Calculations on SrAl₂Si (Cmcm) with r²SCAN+rVV10 yield an E_f of -0.34 eV/atom.

With r²SCAN+D4, we obtain for BiAuS₂ (Fd-3m) a theoretical band gap Eg of 0.00 eV.

With r²SCAN+D4, we obtain for SbSCl (Pm) a total magnetic moment per atom of 0.00 μB per atom.

With PBEsol with the coupling to phonons, we obtain for SrMgRhH₆ (F-43m) an electronic specific heat coefficient γ of 16.51 mJ/(mol K²).